r2SCAN gives a Sc substitutional on C in 3C-SiC (space group F-43m, #216) (+3 charge state, Sc relaxes to an interstitial-like position next to the vacated site) a distance from Sc to Si (the 2 nearest Si among the neighbors of Sc and of its starting site) of 2.30 Å, a distance from Sc to C (the 4 nearest C among the neighbors of Sc and of its starting site) of 2.48 Å and a distance from Sc to Si (the 3rd to 4th nearest Si among the neighbors of Sc and of its starting site) of 2.76 Å.